{"compound": "Ho3ScAs4", "space_group": "Pm-3m", "system": "element: Sc", "method": "PBEsol, harmonic", "PBEsol rms displacement of Sc along one axis at 298 K [angstrom]": 0.088}